Relaxed structures from a DFT study of a free-standing (-111) film of 5 cation layers cut from monoclinic (P21/c) HfO2; with 4 × (O replaced by NH) on each face per 44 Å² cell

They can include metastable forms, forms that only their symmetry keeps from distorting, and reference structures, such as a clean host or a free molecule. Many lattices were held, and may come from another functional. Learned potentials proposed many of the starting structures, and made any amorphous part.

A film (8 H, 20 Hf, 8 N and 32 O atoms), relaxed in r2SCAN+rVV10:
68
Lattice="6.6928 0 0 3.2212 6.5086 0 0 0 30.9" pbc="T T F"
H 8.158 5.061 7.006
H 8.351 3.434 7.112
H 5.748 3.469 7.137
H 0.261 0.234 7.242
N 8.477 4.31 7.608
N 5.559 3.556 8.135
N 0.307 0.135 8.261
O 3.356 2.378 8.788
Hf 3.619 4.475 8.819
O 7.215 6.453 8.936
Hf 5.347 1.552 9.069
Hf 2.118 0.889 9.412
Hf 7.032 4.458 9.462
O 7.283 2.317 9.79
O 5.125 5.311 10.034
O 2.302 4.634 10.31
O 5.127 1.841 10.99
N 2.336 1.109 11.416
O 6.862 4.229 11.597
Hf 7.099 2.022 11.95
O 3.367 6.499 12.125
Hf 5.336 5.636 12.228
O 4.018 4.03 12.407
Hf 8.8 4.934 12.395
Hf 3.807 2.018 12.649
O 7.314 6.333 12.986
O 1.853 2.959 13.199
O 5.772 2.165 13.511
O 5.134 5.949 14.222
O 9.049 5.193 14.584
O 3.6 1.79 14.78
Hf 7.071 6.105 15.102
O 6.877 4.087 15.28
Hf 2.111 3.196 15.389
Hf 5.58 2.518 15.511
O 0.813 1.627 15.619
Hf 3.841 6.118 15.797
O 4.09 3.924 16.119
O 5.335 0.522 16.316
O 5.777 6.274 16.677
O 1.919 3.549 17.389
O 5.838 2.756 17.701
O 3.598 5.89 17.913
Hf 3.884 3.696 18.251
Hf 5.584 0.78 18.505
O 3.673 1.684 18.492
Hf 2.355 0.079 18.671
O 7.545 5.724 18.775
Hf 7.284 3.692 18.949
O 0.828 1.485 19.302
N 5.354 4.606 19.484
O 2.563 3.873 19.91
O 5.389 1.081 20.59
O 2.565 0.403 20.866
O 7.1 3.398 21.109
Hf 0.658 1.257 21.437
Hf 5.572 4.826 21.488
Hf 2.343 4.163 21.831
O 3.697 5.771 21.963
Hf 4.071 1.24 22.081
O 4.334 3.337 22.112
N 7.383 5.58 22.639
N 2.131 2.159 22.765
N 5.905 1.405 23.292
H 7.429 5.481 23.658
H 1.942 2.247 23.762
H 6.032 2.281 23.788
H 6.225 0.654 23.894

A film (8 H, 20 Hf, 8 N and 32 O atoms), relaxed in r2SCAN+rVV10:
68
Lattice="6.6928 0 0 3.2212 6.5086 0 0 0 30.9" pbc="T T F"
H 8.192 5.066 7.002
H 1.718 3.449 7.132
H 5.855 3.474 7.136
H 0.218 0.227 7.188
N 8.499 4.33 7.629
N 5.577 3.513 8.114
N 0.348 0.2 8.202
O 7.226 6.497 8.824
Hf 3.67 4.516 8.861
O 3.38 2.428 8.967
Hf 5.353 1.57 9.078
Hf 2.11 0.85 9.354
Hf 7.018 4.493 9.455
O 7.291 2.289 9.864
N 5.168 5.376 10.048
O 8.968 4.73 10.33
O 5.116 1.8 11.04
O 2.346 1.145 11.439
O 6.879 4.191 11.66
Hf 7.071 2.032 11.974
O 0.19 0.009 12.166
Hf 5.345 5.587 12.18
O 4.029 4.032 12.445
Hf 8.808 4.946 12.387
Hf 3.834 2.026 12.678
O 7.307 6.356 12.956
O 1.882 2.931 13.187
O 5.757 2.193 13.529
O 5.146 5.964 14.223
O 9.041 5.197 14.584
O 3.609 1.794 14.796
Hf 7.063 6.106 15.096
O 6.879 4.087 15.282
Hf 2.11 3.203 15.393
Hf 5.579 2.522 15.54
O 0.815 1.633 15.622
Hf 3.85 6.121 15.787
O 4.089 3.931 16.126
O 5.337 0.524 16.321
O 5.785 6.273 16.682
O 1.919 3.553 17.394
O 5.839 2.762 17.708
O 3.603 5.895 17.915
Hf 3.882 3.704 18.259
Hf 5.587 0.78 18.506
O 3.675 1.69 18.494
Hf 2.357 0.084 18.674
O 7.547 5.728 18.784
Hf 7.286 3.698 18.957
O 0.83 1.49 19.307
N 5.356 4.611 19.49
O 2.564 3.879 19.916
O 5.391 1.086 20.594
O 2.567 0.409 20.87
O 7.102 3.404 21.115
Hf 0.66 1.262 21.442
Hf 5.574 4.832 21.493
Hf 2.344 4.169 21.838
O 3.699 5.777 21.97
Hf 4.074 1.246 22.084
O 4.336 3.344 22.118
N 7.385 5.586 22.644
N 2.133 2.165 22.77
N 5.907 1.411 23.296
H 7.43 5.489 23.663
H 1.945 2.25 23.767
H 6.033 2.287 23.792
H 6.226 0.66 23.898
